Computed values

According to DD-PBE0, the fluorine-on-oxygen substitutional defect in amorphous indium-gallium-zinc oxide (In:Ga:Zn molar ratio of 3:1:2) (at the position of a host O atom formerly bound to In (2.09 Å), In (2.10 Å) and In (2.15 Å)) (remark: a learned potential made the glass; not checked against measurements; one site in one model) has a reaction energy of filling the O vacancy (negative if favourable) (from ½F2, charge 0 when empty and +1 when filled, Fermi level at the conduction band minimum) of -4.18 eV and a reaction energy of filling the O vacancy (negative if favourable) (from ½F2, charge +2 when empty and +1 when filled, Fermi level at the conduction band minimum) of -4.03 eV.

According to HSE06 on r2SCAN geometries, a Ga atom (bonded to 4 O and 1 H; to 4 O without the defect; 1.85 Å from the defect) at interstitial H (charge -1; as H on metal; nearest metals In at 1.8 Å, Ga at 1.9 Å, In at 2.8 Å, In at 3.0 Å and In at 3.2 Å) in amorphous In-Ga-Zn-O (In:Ga:Zn = 3:1:1) (remark: such values missed their lab check; a learned potential made the glass; usually not the lowest form at this charge) has a quadrupole coupling C_Q of ⁷¹Ga of -11.9 MHz.

According to PBEsol with a finer k-mesh on r2SCAN+rVV10 geometries, a short-circuited metal-insulator-metal stack (metal: Cu(111), insulator: wurtzite Al0.86Sc0.14N(0001)) (8 cation layers thick, ordered alloy with minority cations in zigzag chains, fcc Cu strained to match the film, abrupt interfaces, single domain) (remark: the same calculation in HSE06 missed its lab check) has an electron barrier (interface that the polarization points away from) of 1.76 eV, an electron barrier (interface that the polarization points toward) of 1.67 eV, a hole barrier (interface that the polarization points away from) of 1.58 eV and a hole barrier (interface that the polarization points toward) of 1.68 eV.

At the HSE06 level, interstitial Al in wurtzite AlN (P63mc) (charge +2, spin 1/2, about C3v symmetry, nucleus: N with 5 Al at 1.83 to 2.21 Å, 1.83 Å from the atom with the most spin, mean of 3 alike) (remark: this charge is never the stable one) shows a principal ¹⁴N hyperfine value (smallest in size) of 15.0 MHz, a principal ¹⁴N hyperfine value (middle in size) of 15.1 MHz, a principal ¹⁴N hyperfine value (largest in size) of 19.9 MHz and a core-polarization part of the isotropic ¹⁴N hyperfine coupling of -1.14 MHz.

According to r2SCAN, trigonal Pt2Al3 (P-3m1, trigonal) (remark: not checked against measurements) has a Schottky defect formation energy per formula unit (defects far apart) of 8.42 eV, an antisite pair formation energy (defects far apart) of 4.57 eV, a Pt Frenkel pair formation energy (defects far apart) of 3.12 eV and a Al Frenkel pair formation energy (defects far apart) of 3.19 eV.

According to transition-state theory on HSE06-D3(BJ)//r2SCAN+rVV10, tricarbonyl(cycloheptatriene)molybdenum adsorbed on a full inhibitor layer of aniline (bound by aniline + OH* → C6H6N* + H2O; 4.5 per nm²), less one molecule per cell, on a-Al2O3 slab with 7.2 surface OH per nm² (1.11 nm² slab cell, gas phase at 10 Pa) (remark: not checked against measurements; one patch of a glass that a learned potential made; the slab has a lower form; with estimated vibrations) has a log10 of the equilibrium fractional coverage by the intact molecule, ignoring reactions (250 °C) of -7.7.

At the LAK on r2SCAN geometries level, an O vacancy holding one H (charge 0; as H on metal; the missing O was bonded to 2 In and 1 Zn; nearest metals In at 1.9 Å, In at 2.2 Å, Zn at 2.4 Å, Ga at 3.4 Å and Ga at 3.6 Å) in amorphous InGaZnO4 (remark: not checked against measurements; a learned potential made the glass; it may ionize in a larger cell; this form is never the stable one in HSE06) shows a standard deviation of the whole ESR pattern from In, Ga and H hyperfine splittings of 549.9 mT, a standard deviation of the whole ESR pattern from In, Ga and H hyperfine splittings (without the nucleus that adds most) of 134.2 mT and a participation ratio of the spin (as a share of a cell of about 170 atoms) of 0.041.

According to PBEsol + Boltzmann transport, bcc-Mo(110) + 1 F adatom/cell (surface unit cell of area 112 Å²) (remark: the same calculation in r2SCAN missed its lab check) has a diffuseness 1 - p of electron scattering (share of drift momentum lost, 0 if specular) of 0.276, an added resistivity times thickness per surface of a thick film (averaged over current directions) of 2.83 μΩ cm nm, an added resistivity times thickness per surface of a thick film (current along [001]) of 3.01 μΩ cm nm, an added resistivity times thickness per surface of a thick film (current along [1-10]) of 2.64 μΩ cm nm, a diffuse-scattering cross-section per defect of 18.8 Å² and a rise in resistivity times thickness over the clean surface's, scaled to one defect per nm² of 1.93 μΩ cm nm.

At the optB88-vdW//rev-vdW-DF2 level, splitting of chemisorbed NH2 into adsorbed NH and a hydrogen adatom on Si-terminated Mo3Si(110) (remark: not checked against measurements) shows a reaction energy (each species adsorbed separately) of 0.44 eV.

At the RPBE//rev-vdW-DF2 level, an adlayer of atomic F on Ni(111) (0.85 nm² cell) (remark: not checked against measurements) shows a mean formation energy per adsorbate (16.5 per nm², against F2(g)) of -1.93 eV and a mean formation energy per adsorbate (18.9 per nm², against F2(g)) of -1.76 eV.

According to HSE06-D3(BJ)//r2SCAN+rVV10 with a ωB97M-V cluster correction, the etch step (*Ge)2SiCl2 + HCl(g) → (*Ge)SiCl3 + *GeH (HCl breaking the Si-Ge back bond; once the site has reacted with 1 Cl2; Ge in place of two of the site's Si neighbours) on mono-Cl-terminated Si(100)-(2×1) (one Cl bonded to each dimer atom) (1.18 nm² surface cell) (remark: r2SCAN+rVV10 missed its lab check on barriers; a lower path may exist; includes the strain of a crowded layer) has an activation barrier (from the adsorbed state) of 2.22 eV, a transition-state energy (relative to the separated reactants) of 2.05 eV, a reverse barrier of 2.14 eV and an overall barrier (largest rise from any state to a later one) of 2.22 eV.

At the transition-state theory on optB88-vdW//r2SCAN+rVV10 level, the reaction CoCp2 → Co(C5H5)* + C5H5* (CoCp2 = bis(cyclopentadienyl)cobalt) on OH-covered Cu2O(100) (5.6 bridging OH per nm²), a model for native Cu oxide (1.43 nm² slab cell, gas phase at 10 Pa) (remark: r2SCAN+rVV10 missed its lab check on sticking probabilities; a higher saddle may lie on the way; a lower path may exist; a spin crossing wasn't calculated; its electronic state is in doubt; the product can fall back, so it assumes a further step that takes 1 s; with estimated vibrations) shows a log10 of the net rate per site in s⁻¹, ignoring competing reactions (150 °C) of -23.2, a log10 of the net rate per site in s⁻¹, ignoring competing reactions (250 °C) of -21.4, a log10 of the net rate per site in s⁻¹, ignoring competing reactions (350 °C) of -20.2 and a log10 of the net rate per site in s⁻¹, ignoring competing reactions (450 °C) of -19.4.

At the BEEF-vdW on rescaled rev-vdW-DF2 geometries level, Cu in place of one Mo atom 2.3 Å below the Mo/Si-terminated tetragonal MoSi2(110) surface (remark: the same calculation in rev-vdW-DF2 missed its lab check on pure metals) shows a substitution energy (Cu taken from solid Cu, Mo returned to solid Mo) of 3.07 eV and a segregation energy (from the like site 4.6 Å deep, negative if this site is favored) of -0.16 eV.

According to PBEsol, monoclinic (P21/c) ZrO2 with La on 3.12% of the cation sites and Nb on 3.12% of the cation sites (stress-free, one quasi-random Zr30LaNbO64 cell) has a mean static permittivity (at fixed strain) of 21.6, a lowest principal static permittivity (at fixed strain) of 17.4, a middle principal static permittivity (at fixed strain) of 22.6 and a highest principal static permittivity (at fixed strain) of 24.7.

At the DD-PBE0 on HSE06 geometries level, a Cr_In center in bixbyite In2O3 (Ia-3, cubic) (charge +1, spin 1, on the In site with 6 O at a mean 2.19 Å, about C2 symmetry, nucleus: In with 6 O at 2.12 to 2.32 Å, 3.82 Å from the atom with the most spin, mean of 2 alike) shows a quadrupole coupling eQVzz/h of ¹¹⁵In of 210 MHz and a net spin on the atom (in its Voronoi cell) of 0.002 electrons.

According to RPBE, a single Mo adatom on two layers of pseudomorphic Zn on Cu(111) (remark: the same calculation in r2SCAN+rVV10 missed its lab check on metal adatoms; the adatom is metastable, as it's lower once it enters or rearranges the surface; functionals disagree on its spin; the added element's arrangement is assumed) has an adsorption energy from the free atom (negative if bound) of -1.813 eV.